1. polar Pca2₁ phase of Hf0.5Zr0.5O2 with 3.12 cat.% Sr and compensating vacancies on 1.56% of O sites, (001) thin film, in-plane biaxial strain -3%, one Zr16Hf15SrO63 quasirandom supercell, homogeneous ferroelectric switching along the Pbcm path in which O²⁻ penetrates the cation planes: r2SCAN+rVV10 (remark: this method missed its lab check; real films switch at far lower fields) intrinsic coercive field from the path's steepest slope (forward) 17.0 MV/cm, intrinsic coercive field from the path's steepest slope (backward) 20.0 MV/cm
2. polar orthorhombic (Pca21) ZrO2 with Ce on 12.5% of the cation sites, (001) film at -2% biaxial strain, one quasi-random Zr28Ce4O64 cell, uniform polarization reversal with oxygen crossing the cation planes, through Pbcm: DFT-r2SCAN (remark: the same calculation in r2SCAN+rVV10 missed its lab check; real films switch at far lower fields) intrinsic coercive field from the path's steepest slope (forward) 13.8 MV/cm, intrinsic coercive field from the path's steepest slope (backward) 13.5 MV/cm